DFT-PBEsol gives trigonal diplatinum silicide (Pt₂Si) (P31m) an electronic density of states near the Fermi level (within about 0.4 eV) of 0.195 states/eV per atom.

DFT (r2SCAN) gives orthorhombic YLa₃Sb₄ (Cmmm) an electronic density of states near the Fermi level (within about 0.4 eV) of 0.115 states/eV per atom.

DFT-PBEsol predicts that a neutral Sc-on-Hf antisite in Sc3HfZn4 (P4/mmm) (32-atom cell) has an electronic density of states near the Fermi level (within about 0.4 eV) of 0.834 states/eV per atom.

HISS predicts that TaW2Mo3 (P4/mmm) has an electronic density of states near the Fermi level (within about 0.4 eV) of 0.353 states/eV per atom.

rVV10 predicts that a neutral Pt vacancy (site 3 of 4) in VPt4SSe9 (P3m1) (45-atom cell) has an electronic density of states near the Fermi level (within about 0.4 eV) of 0.497 states/eV per atom, a spin polarization near the Fermi level of 33.34 %, a total spin moment per cell of 3.928 μB and a maximum spin magnetic moment on a single atom of 1.549 μB.

SOGGA gives Sr3TaTi2O9 (P-3m1) an electronic density of states near the Fermi level (within about 0.4 eV) of 0.196 states/eV per atom.

hybrid DFT (HSE06) predicts that a neutral missing gallium atom (v_Ga) in tetragonal GaPt₂Mg (I4/mmm) (32-atom host supercell) has an electronic density of states near the Fermi level (within about 0.4 eV) of 0.181 states/eV per atom.

hybrid DFT (HSE06) gives a neutral missing scandium atom (v_Sc) (next to 4 Pt and 4 Ru) in trigonal PtRu₂Sc₃ (P3̄m1) (36-atom host supercell) an electronic density of states near the Fermi level (within about 0.4 eV) of 0.390 states/eV per atom.

hybrid DFT (HSE06) gives monoclinic Sc₆Se₅ (C2/m) an electronic density of states near the Fermi level (within about 0.4 eV) of 0.482 states/eV per atom.

r2SCAN+rVV10 predicts that rhombohedral GaMn (R3̄m) has an electronic density of states near the Fermi level (within about 0.4 eV) of 0.583 states/eV per atom, a spin polarization near the Fermi level of -36.16 % and a maximum spin magnetic moment on a single atom of 3.364 μB.

r2SCAN-L predicts that orthorhombic Sc₂SbSe (Pnma) has an electronic density of states near the Fermi level (within about 0.4 eV) of 0.536 states/eV per atom.

HSEsol gives neutral antisite yttrium on the palladium sublattice (Y_Pd) (site 3 of 4) in tetragonal Pd₉Nb₂Y (I4/mmm) (24-atom host supercell) an electronic density of states near the Fermi level (within about 0.4 eV) of 0.362 states/eV per atom.

hybrid DFT (HSE06) gives chlorine substituting for nitrogen (Cl_N) (next to 2 Hf, 1 Nb and 3 Zr) in monoclinic NbZr₂HfN₄ (P2/m) (1 in every 16 substituted) an electronic density of states near the Fermi level (within about 0.4 eV) of 0.246 states/eV per atom.

hybrid DFT (HSE06) gives arsenic substituting for antimony (As_Sb) (4-fold site) in orthorhombic Ni₄IrCa₂Sb₃ (C222) (1 in every 9 substituted) an electronic density of states near the Fermi level (within about 0.4 eV) of 0.598 states/eV per atom.

hybrid DFT (HSE06) gives nickel substituting for rhodium (Ni_Rh) in tetragonal PdRh₂Sb (I4/mmm) (1 in every 16 substituted) an electronic density of states near the Fermi level (within about 0.4 eV) of 0.587 states/eV per atom.

DFT (r2SCAN) predicts that Pt substituting for Cu in B2 PdCu (Pm-3m) (1 in 16) (remark: doubtful) has an electronic density of states near the Fermi level (within about 0.4 eV) of 0.927 states/eV per atom.

DFT (LDA) gives Ni2B (I4/mcm) an electronic density of states near the Fermi level (within about 0.4 eV) of 0.645 states/eV per atom.

HISS gives monoclinic Sn₂Pt (P2₁/c) an electronic density of states near the Fermi level (within about 0.4 eV) of 0.348 states/eV per atom.

DFT (LDA) predicts that orthorhombic V₂HfP (Cmcm) has an electronic density of states near the Fermi level (within about 0.4 eV) of 0.605 states/eV per atom.

optB86b-vdW gives rhombohedral Bi₈Pd₃Pt (R3̄) an electronic density of states near the Fermi level (within about 0.4 eV) of 0.475 states/eV per atom.

r2SCAN+SOC gives bromine substituting for selenium (Br_Se) (site 3 of 3) in monoclinic Ti₅Se₈ (C2/m) (1 in every 16 substituted) an electronic density of states near the Fermi level (within about 0.4 eV) of 0.704 states/eV per atom.

DFT-PBEsol predicts that neutral antisite silver on the tellurium sublattice (Ag_Te) (next to 1 Ag and 3 Pt) in rhombohedral Ag₃Pt₃Te₈ (R3̄m) (28-atom host supercell) has an electronic density of states near the Fermi level (within about 0.4 eV) of 0.545 states/eV per atom.

DFT-PBEsol gives Pt substituting for Ir in Y2IrPd3Ga4 (P-4m2) (1 in 4) an electronic density of states near the Fermi level (within about 0.4 eV) of 0.538 states/eV per atom.

TM gives a neutral missing silver atom (v_Ag) (site 1 of 3) in tetragonal Ag₅Pt₃ (P4/mmm) (32-atom host supercell) (remark: doubtful) an electronic density of states near the Fermi level (within about 0.4 eV) of 0.739 states/eV per atom.